First-principles data

PBEsol gives MoSi2C3 in P3m1 a density of states within about 0.2 eV of the Fermi energy of 0.240 states/eV per atom.
PBE+D3(BJ) predicts that Cd6SeSTe4 in C222 has an average electron effective mass of 0.07 m₀.
HSE06@PBE gives HfO$_8$Zr$_3$ in P$\bar{4}$m2, #115 (under biaxial strain of +1.5% in the (001) plane) a computed band gap of 5.85 eV.
MACE-MPA-0 (machine-learned potential) gives SnPbTe2 in R-3m a lowest Γ-point phonon frequency excluding acoustic modes (imaginary reported as negative) of 25.62 cm^-1.
B3LYP gives GeO$_4$Si in P2$_1$, #4 a computed band gap of 6.08 eV.
PBEsol predicts that cadmium metal (Cd) in I4/mmm, #139 has an elastic constant C$_{44}$ of 30.10 GPa.
revPBE gives TiW in Cmmm (-1% biaxial strain in the (001) plane) (remark: without LO-TO splitting) a top zone-centre optical mode of 234 cm^-1.
LDA predicts that Ti4C3N in Pm-3m (+3% uniaxial strain along [001]) has a volume of 9.7 A^3/atom.
LDA predicts that CoPW in Pnma, #62 has a density of states within about 0.4 eV of the Fermi energy of 0.608 states/eV per atom.
PBE+D3(BJ) gives W3ReS4Se4 in P3m1 a volume of 18.4 A^3/atom.
PBE+D3(BJ) gives W4Se5Te3 in P3m1 (-3.6% biaxial strain in the (0001) plane) an ε$_{zz}$ (z normal to the (0001) plane) of 1.523 %.
GFN1-xTB (tight binding) predicts that titanium(IV) sulfide (TiS$_2$) in P$\bar{3}$m1, #164 (under biaxial strain of +0.5% in the (0001) plane) (remark: doubtful: it relaxed to a cell whose proportions differ from the given one's by over 8%) has a density of states within about 0.2 eV of the Fermi energy of 0.379 states/eV per atom, an avg. Fermi velocity v$_F$ of 0.994 10⁵ m/s, an E(ε) − E(0) of 0.429 meV atom⁻¹ and a mean in-plane stress σ$_∥$ (positive = tensile) of 0.618 GPa.
PET-MAD-S 1.6 (machine-learned potential) gives C$_2$RuW in P3m1, #156 a shear modulus (VRH average) of 16.51 GPa, a Hill Young's modulus E$_H$ of 48.51 GPa, an elastic constant C$_{11}$ of 296.3 GPa, an elastic constant C$_{12}$ of 211.7 GPa, an elastic constant C$_{13}$ of 241.2 GPa and an elastic constant C$_{33}$ of 416.5 GPa.
rigid-ion Morse (force field) predicts that MgZn5O6 in P3m1 (+1.5% uniaxial strain along [1-100]) has an E(ε) − E(0) of 0.819 meV atom⁻¹ and a uniaxial normal stress (compression negative) of 1.518 GPa.
revPBE gives SnGe2 in C2/m a density of states within about 0.2 eV of the Fermi energy of 0.037 states/eV per atom.
PBE predicts that CdH$_4$Pb in P4/mmm, #123 (under an applied pressure of 6 GPa) has a cell length a of 3.643 Å, a c-axis length of 5.233 Å, a volumetric mass density of 7.739 g cm⁻³, a mean nearest-neighbour distance of 2.207 Å, a shortest bond length from H to its first coordination sphere of 2.189 Å and a first-shell H bond distance (max.) of 2.806 Å.
PBE predicts that Ge$_2$Sc$_2$Te$_5$ in Cm, #8 has a mean distance d$_{avg}$ of the 6 nearest atoms from the Sc site of 2.960 Å.
LDA gives BiSbSe$_2$Te in R3m, #160 a volume of 27.8 A^3/atom.
r2SCAN predicts that BaCaF4 in P4/mmm (+3% biaxial strain in the (001) plane) has a cell length a of 4.195 Å, a c-axis length of 5.840 Å, a volumetric mass density of 4.094 g cm⁻³, a mean nearest-neighbour distance of 2.504 Å, a shortest bond length from F to its first coordination sphere of 2.477 Å and a first-shell F bond distance (max.) of 2.966 Å.
r2SCAN predicts that CSnZr$_2$ MAX phase in P6$_3$/mmc, #194 (uniaxially strained by +1.6% along [11$\bar{2}$0], zero transverse strain) has a mean nearest-neighbour distance of 2.514 Å, a shortest bond length from Zr to its first coordination sphere of 2.313 Å and a first-shell Zr bond distance (max.) of 2.332 Å.
PET-MAD-S 1.6 (machine-learned potential) gives Ge$_2$PbSi in P$\bar{4}$m2, #115 (under biaxial strain of +1% in the (001) plane) a volume of 26.5 A^3/atom.
PBE+D3 predicts that lithium tetrabromoaluminate in P-4m2 has a volume of 25.1 A^3/atom.
PBEsol predicts that MoSi$_6$TaW in Cm, #8 (applied [100]–[010] shear of +3%) has a density of states within about 0.2 eV of the Fermi energy of 0.253 states/eV per atom, an E(ε) − E(0) of 7.964 meV atom⁻¹ and a shearing stress of 6.182 GPa.
Experimentally, unstrained BaTiO3 (Pm-3m) has a band gap of 3.41 eV (thermal gap from high-temperature equilibrium conductivity (above 600 C), conductivity minimum vs PO2). optB88-vdW gives cubic perovskite BTO (under biaxial strain of +0.75% in the (001) plane) a computed minimum direct band gap of 1.827 eV.